First-principles data

According to r2SCAN, RhAl (CsCl prototype), Σ3 (112)[1-10] symmetric tilt grain boundary, Ru on Rh site (solute on the roomiest Rh site, 0.87 nm² of boundary per solute atom) (remark: not checked against measurements) has a segregation energy relative to a substitutional site in bulk RhAl (negative = favorable segregation) of 0.24 eV.